Simulation summary

HSE06 gives C_S in ordered GeSe0.75S0.25 in P-1 (alloy with ordered site occupancies) a C–Ge nearest-neighbour bond length for charge 0 of 1.81 Å, an off-center distance of the C dopant, charge state 0 of 0.43 Å, a C–Ge nearest-neighbour bond length for charge -1 of 2.03 Å, an off-center distance of the C dopant, charge state -1 of 0.31 Å, a C–Ge nearest-neighbour bond length for charge -2 of 2.02 Å and an off-center distance of the C dopant, charge state -2 of 0.31 Å.